Computed values

Crystal & System & Method & Remark & Thermodynamic threshold (T = 0 K) [eV] \\
\hline
dissociative attachment of a free electron to CCl$_2$BrI (gas phase, products CCl$_2$I⁻ and Br) & - & ωB97M-V//ωB97X-D3(BJ) & not checked against measurements & 0.03 \\
gas-phase dissociative electron attachment e⁻ + NiH(dmap) → NiH + dmap⁻ & dmap: 1-dimethylamino-2-propoxo & B2GP-PLYP-D3(BJ)//ωB97X-D3(BJ) & not checked against measurements; spin-contaminated & 2.34 \\
Cl⁻ formation from gaseous ScCl$_2$Br by electron-induced ion-pair dissociation, leaving ScClBr⁺ & - & ωB97M-V//ωB97X-D3(BJ) & not checked against measurements & 8.65 \\
gas-phase dissociative electron attachment e⁻ + BMe3(AsH3) → BMe2(AsH3) + CH3⁻ & - & r2SCAN-D4//ωB97X-D3(BJ) & not checked against measurements & 3.70 \\